Computed values

## LiScBeP2 (P3m1)
r²SCAN results
volume per atom: 15.3 Å³/atom

## OsFe4 (Fmmm)
OFR2 results
crystal density: 11.36 g/cm^3
electronic density of states at the Fermi level N(EF): 0.77 per eV per atom

## Fe8GaGe (P4/m)
r²SCAN results
crystal density: 8.03 g/cm^3
energy relative to competing phases: 69 meV per atom
atomization energy per atom: 4.42 eV per atom
electronic density of states at the Fermi level N(EF): 0.65 per eV per atom

## Zr(CO3)2 (P21/c)
r²SCAN+rVV10 results
formation energy: -2.17 eV per atom

## MnGeTeO6 (P312)
r²SCAN+U+rVV10 results
formation energy: -1.67 eV per atom

## MoZrBN (Cmcm)
r²SCAN results
theoretical band-gap energy: 0.00 eV

## NbSnCoO6 (Pnc2), NM calculation
r²SCAN+U+rVV10 results
crystal density: 6.37 g/cm^3

## MgSbTe3 (C2/m), no spin
r²SCAN+rVV10 results
crystal density: 5.85 g/cm^3
atomization energy per atom: 2.79 eV per atom
electronic density of states at the Fermi level N(EF): 0.028 per eV per atom

## C5N (R-3c)
HSE results
theoretical smallest direct band-gap energy Eg,dir: 1.63 eV

## V2CN4 (Cmc2_1)
r²SCAN results
theoretical band-gap energy: 0.00 eV

## HgCuPo2 (R-3m)
r²SCAN+rVV10 results
crystal density: 10.91 g/cm^3
energy relative to competing phases: 114 meV per atom
atomization energy per atom: 2.36 eV per atom
electronic density of states at the Fermi level N(EF): 0.51 per eV per atom

## Mn3CoY2O8 (Pm)
r²SCAN results
crystal density: 5.04 g/cm^3
atomization energy per atom: 5.81 eV per atom

## palladium monotelluride (R3m)
the RPA on formation and cohesion (on r²SCAN's orbitals) results
formation energy from exact exchange plus RPA correlation (EXX+RPA): -0.35 eV per atom
E_coh (RPA): 3.25 eV per atom
expt.: PdTe (P63/mmc): cohesive energy = 626 kJ/mol (heats of formation); PdTe (kotulskite, P63/mmc): formation enthalpy = -0.195 eV/atom (298.15 K)

## MoCrSc2N5 (P2/m)
r²SCAN results
remark: the magnetic order is undecided
maximum local magnetic moment: 2.29 μ_B
saturation magnetization: 0.00 T
absolute value of the spin polarization at EF: 0.00 %
energy advantage of parallel spin alignment over the best alternative arrangement: -74 meV per magnetic atom

## Ir3CoFe4 (Im-3m)
r²SCAN results
theoretical band-gap energy: 0.00 eV

## YAu4P2F (Pm)
r²SCAN+rVV10 results
formation energy: -1.00 eV per atom

## HfTi2Ge3F18 (P-1)
r²SCAN results
crystal density: 3.26 g/cm^3
energy relative to competing phases: 39 meV per atom
atomization energy per atom: 4.93 eV per atom

## RuGdRbH6 (F-43m)
HSE results
theoretical band-gap energy: 3.32 eV

## YCoB2O6 (Pbcn)
r²SCAN+U results
crystal density: 4.89 g/cm^3

## Au3RuP3 (P2_1)
r²SCAN+rVV10 results
crystal density: 11.52 g/cm^3
energy relative to competing phases: 68 meV per atom
atomization energy per atom: 4.39 eV per atom
electronic density of states at the Fermi level N(EF): 0.17 per eV per atom

## Al3MnGe (P-1)
r²SCAN results
crystal density: 4.55 g/cm^3
energy relative to competing phases: 135 meV per atom
atomization energy per atom: 3.62 eV per atom
electronic density of states at the Fermi level N(EF): 0.38 per eV per atom

## TiAl2O4 (Fd-3m)
r²SCAN+U results
remark: the magnetic order is undecided
maximum local magnetic moment: 1.33 μ_B
saturation magnetization: 0.33 T
energy advantage of parallel spin alignment over the best alternative arrangement: 0.0 meV per magnetic atom

## WTaCuO7 (C2/m)
r²SCAN+rVV10 results
crystal density: 6.30 g/cm^3
energy relative to competing phases: 184 meV per atom
atomization energy per atom: 6.10 eV per atom
electronic density of states at the Fermi level N(EF): 0.09 per eV per atom

## AlNiCoTa (F-43m)
r²SCAN results
formation energy: -0.44 eV per atom